Simulation summary

formula	symmetry	system	functional	result
mercury zinc telluride HgZn2Te3	Cmc2_1	-	hybrid DFT (HSE06)	calculated energy gap 1.37 eV
CaGeN2	Pna21	-	DFT (r2SCAN)	volumetric mass density 4.31 g/cc; formation energy with respect to competing phases 15 meV per atom; atomisation energy per atom 4.66 eV/atom
iridium tantalum oxide IrTaO4	P-42_1m	-	DFT (r2SCAN)	magnetic moment per atom 0.00 μB per atom
PbHfO4	Cmmm	temperature: 300, grain: 20	Boltzmann equation in r2SCAN	average lattice thermal conductivity at 300 K from the Boltzmann transport equation with r2SCAN 21.89 W m-1 K-1; lattice thermal conductivity along the least conductive direction at 300 K (BTE, r2SCAN) 17.10 W m-1 K-1; lattice thermal conductivity anisotropy ratio κ_max/κ_min at 300 K (BTE, r2SCAN) 1.67; mean phonon Γ/ω at 300 K (r2SCAN BTE) 1.39 %; off-diagonal share of the lattice thermal conductivity at 300 K from r2SCAN Boltzmann transport 1.21 %; average lattice thermal conductivity at 300 K for a grain size of 20 nm (r2SCAN) 7.8 W m-1 K-1